Computed values

crystal & space group & theory & minimum optical phonon frequency ω$_{min}$ at the Γ point (imaginary modes negative) [cm-1] \\
\hline
Cs$_2$PbCl$_2$At$_2$ & I4/mmm & HSE12s & 20.67 \\